{"formula": "freestanding HfO₂ membrane with (001) faces and 6 cation layers, derived from the polar oIII polymorph (Pca2_1)", "case": "[001] polar axis, 1×2 in-plane cell, 2 × (OH⁻ added to the positive side, H⁺ to the negative side), 1 × Hf→Be substitution and 1 × O vacancy in each 52 Å² cell, dopants at mid-thickness", "xc": "r2SCAN on r2SCAN+rVV10 geometries", "remark": "not checked against measurements; the doped film is only metastable", "solution energy (taking up wurtzite BeO and giving off monoclinic HfO2) [eV per Be]": 1.990}